{"compound": "free-standing La₂O₃ (0001) thin film of 6 cation layers (hexagonal, P-3m1)", "system": "indexed on a 3.9 × 3.9 × 6.1 Å cell, 2×2 cell, bare, doped with 1 Si for La and 1 N for O per 53 Å² cell, dopants in the second cation layer", "method": "r2SCAN+rVV10", "remark": "not checked against measurements", "layer-resolved mean bond-vector change on doping, cation layer 1 from the dopant side [angstrom]": 0.31, "layer-resolved mean bond-vector change on doping, cation layer 2 from the dopant side [angstrom]": 0.59, "layer-resolved mean bond-vector change on doping, cation layer 3 from the dopant side [angstrom]": 0.18, "layer-resolved mean bond-vector change on doping, cation layer 4 from the dopant side [angstrom]": 0.06, "layer-resolved mean bond-vector change on doping, cation layer 5 from the dopant side [angstrom]": 0.04, "layer-resolved mean bond-vector change on doping, cation layer 6 from the dopant side [angstrom]": 0.04}
{"compound": "freestanding Hf₀.₅Zr₀.₅O₂ membrane with (001) faces and 6 cation layers, derived from the antipolar orthorhombic Pbca polymorph", "system": "indexed on a 10.0 × 5.2 × 5.1 Å cell, Hf and Zr in alternate planes, bare, doped with 1 Si for Hf per 53 Å² cell, dopants in the middle layers", "method": "r2SCAN+rVV10", "remark": "not checked against measurements", "average bond-vector change from doping in the 1-from-surface cation layer, both-face mean [angstrom]": 0.05, "average bond-vector change from doping in the 2-from-surface cation layer, both-face mean [angstrom]": 0.12, "average bond-vector change from doping in the 3-from-surface cation layer, both-face mean [angstrom]": 0.18}
{"compound": "freestanding ZrO₂ membrane with (001) faces and 6 cation layers, derived from the antipolar orthorhombic Pbca polymorph", "system": "indexed on a 10.1 × 5.3 × 5.1 Å cell, bare, doped with 1 Al for Zr and 1 interstitial H per 53 Å² cell, dopants in the middle layers", "method": "r2SCAN+rVV10", "remark": "not checked against measurements; includes a lasting rearrangement of the host", "average bond-vector change from doping in the 1-from-surface cation layer, both-face mean [angstrom]": 0.18, "average bond-vector change from doping in the 2-from-surface cation layer, both-face mean [angstrom]": 0.24, "average bond-vector change from doping in the 3-from-surface cation layer, both-face mean [angstrom]": 0.23}
{"compound": "a free-standing (001) film of 6 cation layers cut from monoclinic (P21/c) Hf0.5Zr0.5O2", "system": "Hf and Zr in alternate planes, 2×1 cell, bare, doped with 1 N for O and 1 F for O per 53 Å² cell, dopants in the outermost cation layer at the face with the lower vacuum level before doping", "method": "r2SCAN+rVV10", "remark": "not checked against measurements", "mean change on doping in the bond vectors of cation layer 1, counted from the face with the higher vacuum level before doping [angstrom]": 0.00, "mean change on doping in the bond vectors of cation layer 2, counted from the face with the higher vacuum level before doping [angstrom]": 0.00, "mean change on doping in the bond vectors of cation layer 3, counted from the face with the higher vacuum level before doping [angstrom]": 0.01, "mean change on doping in the bond vectors of cation layer 4, counted from the face with the higher vacuum level before doping [angstrom]": 0.02, "mean change on doping in the bond vectors of cation layer 5, counted from the face with the higher vacuum level before doping [angstrom]": 0.07, "mean change on doping in the bond vectors of cation layer 6, counted from the face with the higher vacuum level before doping [angstrom]": 0.25}